Simulation summary

Task: estimate the rev-vdW-DF2 result for an adlayer of CO on W(110) (1.14 nm² cell) (remark: a forced packing, past saturation; lies above a mixture of thinner and denser layers in rev-vdW-DF2).
Answer: ΔE_ads per adsorbate (mean, 15.8 nm^-2, negative = exothermic) -1.38 eV

Q: What does rev-vdW-DF2 give for CO* on Mo(321) (surface cell area 1.11 nm²) (remark: the surface itself rearranges; at best metastable in rev-vdW-DF2)?
A: The ΔE_ads per adsorbate (mean, 17.1 nm^-2, negative = exothermic) is -1.46 eV.

Q: What does RPBE//rev-vdW-DF2 give for an adlayer of AlF on Al-terminated γ-TiAl(110) (1.37 nm² cell) (remark: not checked against measurements)?
A: The ΔE_ads per adsorbate (mean, 0.7 nm^-2, negative = exothermic) is -1.89 eV, the ΔE_ads per adsorbate (mean, 2.2 nm^-2, negative = exothermic) is -1.82 eV, the ΔE_ads per adsorbate (mean, 4.4 nm^-2, negative = exothermic) is -1.78 eV, the ΔE_ads per adsorbate (mean, 8.8 nm^-2, negative = exothermic) is -1.70 eV and the ΔE_ads per adsorbate (mean, 9.5 nm^-2, negative = exothermic) is -1.69 eV.

Q: What does RPBE//rev-vdW-DF2 give for Si-terminated Mo3Si(110) with an adlayer of CO (surface cell area 1.35 nm²) (remark: not checked against measurements)?
A: The ΔE_ads per adsorbate (mean, 0.7 nm^-2, negative = exothermic) is -1.29 eV, the ΔE_ads per adsorbate (mean, 3.0 nm^-2, negative = exothermic) is -1.27 eV, the ΔE_ads per adsorbate (mean, 5.9 nm^-2, negative = exothermic) is -1.23 eV and the ΔE_ads per adsorbate (mean, 11.8 nm^-2, negative = exothermic) is -0.59 eV.

Task: estimate the RPBE//rev-vdW-DF2 result for CO* on Co(0001) (surface cell area 0.85 nm²) (remark: not checked against measurements).
Answer: ΔE_ads per adsorbate (mean, 1.2 nm^-2, negative = exothermic) -1.23 eV, ΔE_ads per adsorbate (mean, 4.7 nm^-2, negative = exothermic) -1.22 eV, ΔE_ads per adsorbate (mean, 7.1 nm^-2, negative = exothermic) -1.20 eV, ΔE_ads per adsorbate (mean, 9.4 nm^-2, negative = exothermic) -1.18 eV, ΔE_ads per adsorbate (mean, 10.6 nm^-2, negative = exothermic) -1.03 eV and ΔE_ads per adsorbate (mean, 11.8 nm^-2, negative = exothermic) -0.94 eV

Q: What does r2SCAN+rVV10//rev-vdW-DF2 give for Si-terminated NiSi2(111) with an adlayer of CH3 (surface cell area 1.15 nm²) (remark: not checked against measurements; the surface itself rearranges)?
A: The ΔE_ads per adsorbate (mean, 8.7 nm^-2, negative = exothermic) is -2.28 eV and the ΔE_ads per adsorbate (mean, 9.5 nm^-2, negative = exothermic) is -2.09 eV.

Task: estimate the RPBE//rev-vdW-DF2 result for an adsorbed NH3 layer on Si-terminated h-MoSi2(10-11) (surface cell area 1.07 nm²) (remark: not checked against measurements; at best metastable in rev-vdW-DF2).
Answer: ΔE_ads per adsorbate (mean, 3.7 nm^-2, negative = exothermic) -0.02 eV

Q: What does RPBE//rev-vdW-DF2 give for an adlayer of CH3 on Si-terminated NbSi2(10-12) (1.53 nm² cell) (remark: not checked against measurements; the surface itself rearranges)?
A: The ΔE_ads per adsorbate (mean, 6.5 nm^-2, negative = exothermic) is -1.87 eV, the ΔE_ads per adsorbate (mean, 7.8 nm^-2, negative = exothermic) is -1.69 eV and the ΔE_ads per adsorbate (mean, 9.1 nm^-2, negative = exothermic) is -1.52 eV.

Q: What does rev-vdW-DF2 give for NO adlayer/TiSi(210) (Si-terminated, b < c < a) (surface cell area 0.97 nm²) (remark: not checked against measurements; the surface itself rearranges; at best metastable in rev-vdW-DF2; lies above a mixture of thinner and denser layers in rev-vdW-DF2)?
A: The ΔE_ads per adsorbate (mean, 8.2 nm^-2, negative = exothermic) is -2.45 eV and the ΔE_ads per adsorbate (mean, 10.3 nm^-2, negative = exothermic) is -2.20 eV.

Q: What does r2SCAN+rVV10//rev-vdW-DF2 give for CO-covered Si-terminated tetragonal WSi2(112) (surface cell area 1.24 nm²) (remark: not checked against measurements; the surface itself rearranges; at best metastable in rev-vdW-DF2; lies above a mixture of thinner and denser layers in rev-vdW-DF2)?
A: The ΔE_ads per adsorbate (mean, 9.6 nm^-2, negative = exothermic) is -0.68 eV.

Task: estimate the RPBE//rev-vdW-DF2 result for AlF* on Ru(0001) (surface cell area 1.02 nm²) (remark: not checked against measurements).
Answer: ΔE_ads per adsorbate (mean, 1.0 nm^-2, negative = exothermic) -2.54 eV, ΔE_ads per adsorbate (mean, 7.9 nm^-2, negative = exothermic) -2.82 eV, ΔE_ads per adsorbate (mean, 11.8 nm^-2, negative = exothermic) -2.71 eV, ΔE_ads per adsorbate (mean, 13.8 nm^-2, negative = exothermic) -2.47 eV, ΔE_ads per adsorbate (mean, 14.7 nm^-2, negative = exothermic) -2.36 eV and ΔE_ads per adsorbate (mean, 15.7 nm^-2, negative = exothermic) -2.28 eV

Task: estimate the optB88-vdW//rev-vdW-DF2 result for AlF* on Ir(211) (surface cell area 1.09 nm²) (remark: not checked against measurements).
Answer: ΔE_ads per adsorbate (mean, 0.9 nm^-2, negative = exothermic) -3.96 eV, ΔE_ads per adsorbate (mean, 5.5 nm^-2, negative = exothermic) -4.08 eV, ΔE_ads per adsorbate (mean, 6.4 nm^-2, negative = exothermic) -3.97 eV, ΔE_ads per adsorbate (mean, 11.0 nm^-2, negative = exothermic) -3.76 eV, ΔE_ads per adsorbate (mean, 11.9 nm^-2, negative = exothermic) -3.64 eV and ΔE_ads per adsorbate (mean, 12.8 nm^-2, negative = exothermic) -3.53 eV